{"compound": "a free-standing (101) film of 6 cation layers cut from tetragonal (P42/nmc) ZrO2", "system": "indexed on a 3.6 × 3.6 × 5.2 Å cell, bare, doped with 2 Sc for Zr and 1 O vacancy per 45 Å² cell, dopants in the outermost cation layer", "method": "r2SCAN on r2SCAN+rVV10 geometries", "remark": "not checked against measurements", "E_sol, Sc from bixbyite Sc2O3, monoclinic ZrO2 given off [eV per Sc]": -0.026, "change in the vacuum level difference across the slab relative to the undoped slab (surface closer to the dopants minus surface farther away) [eV]": -0.20}
{"compound": "freestanding (101)-oriented tetragonal Hf0.5Zr0.5O2 (P42/nmc) thin film with a thickness of 6 cation layers", "system": "indexed on a 3.6 × 3.6 × 5.2 Å cell, Hf and Zr in alternate planes, bare, doped with 2 Sc for Hf and 1 O vacancy per 45 Å² cell, dopants in the second cation layer", "method": "r2SCAN+rVV10", "remark": "not checked against measurements; the doped film is only metastable", "E_sol, Sc from bixbyite Sc2O3, monoclinic HfO2 given off [eV per Sc]": -0.124, "change in the vacuum level difference across the slab relative to the undoped slab (surface closer to the dopants minus surface farther away) [eV]": -0.96}
{"compound": "free-standing HfO2 slab (parent phase: polar orthorhombic Pca21, orientation: (100), cation layers: 6)", "system": "polar axis c, 1×2 cell, bare, doped with 2 Sc for Hf and 1 O vacancy per 51 Å² cell, dopants in the second cation layer", "method": "r2SCAN on r2SCAN+rVV10 geometries", "remark": "not checked against measurements", "E_sol, Sc from bixbyite Sc2O3, monoclinic HfO2 given off [eV per Sc]": 0.493, "change in the vacuum level difference across the slab relative to the undoped slab (surface closer to the dopants minus surface farther away) [eV]": -0.31}